| formula | case | method | remark | Zn 2p3/2 core-level binding energy (CLBE, from the surface's pre-adsorption vacuum level, aligned to one measured peak) [eV] |
|---|---|---|---|---|
| hydroxylated wurtzite ZnO(0001) (5.6 bridging OH/nm²) | surface Zn atom (bonded to 4 O; 1.2 Å below the adsorbate-free surface's top heavy atom) beside intact adsorbed pyridine, coverage 0.92 × 10¹⁴ cm⁻² | PBEsol ΔSCF on r²SCAN+rVV10 geometries | the slab has an unscreened polarization field; the slab's own field lowers the top's lines by roughly 0.2 eV against the substrate's; its calibration, in a metal, may not carry over; a bond of the surface opens | 1024.40 |